6-layer stack of BN in Ab Bc Ab Ca Ab Bc stacking, stacking sequence read from the bottom up, capital letters denote anions
functional: DFT-LDA
remark: not checked against measurements
atom-averaged electrostatic potential of layer 2 minus that of layer 1 (counting from the bottom): 157.5 mV
atom-averaged electrostatic potential of layer 3 minus that of layer 2 (counting from the bottom): -141.6 mV
atom-averaged electrostatic potential of layer 4 minus that of layer 3 (counting from the bottom): -142.8 mV
atom-averaged electrostatic potential of layer 5 minus that of layer 4 (counting from the bottom): 142.8 mV
atom-averaged electrostatic potential of layer 6 minus that of layer 5 (counting from the bottom): 131.3 mV

6-layer stack of WS₂ in AbA CaC AbA CaC AbA BcB stacking, stacking sequence read from the bottom up, capital letters denote anions
functional: DFT-LDA
remark: not checked against measurements
atom-averaged electrostatic potential of layer 2 minus that of layer 1 (counting from the bottom): 90.8 mV
atom-averaged electrostatic potential of layer 3 minus that of layer 2 (counting from the bottom): -77.1 mV
atom-averaged electrostatic potential of layer 4 minus that of layer 3 (counting from the bottom): 76.7 mV
atom-averaged electrostatic potential of layer 5 minus that of layer 4 (counting from the bottom): -78.0 mV
atom-averaged electrostatic potential of layer 6 minus that of layer 5 (counting from the bottom): -91.3 mV

4-layer GaSe with AbbA CaaC AccA CaaC stacking, stacking sequence read from the bottom up, capital letters denote anions
functional: r²SCAN+rVV10
remark: not checked against measurements
atom-averaged electrostatic potential of layer 2 minus that of layer 1 (counting from the bottom): 25.8 mV
transferred electron density Δn from layer 1 (lower) to layer 2 (upper): -0.72 ×10¹² cm⁻²
atom-averaged electrostatic potential of layer 3 minus that of layer 2 (counting from the bottom): 0.2 mV
transferred electron density Δn from layer 2 (lower) to layer 3 (upper): 0.00 ×10¹² cm⁻²
atom-averaged electrostatic potential of layer 4 minus that of layer 3 (counting from the bottom): -7.9 mV
transferred electron density Δn from layer 3 (lower) to layer 4 (upper): 0.06 ×10¹² cm⁻²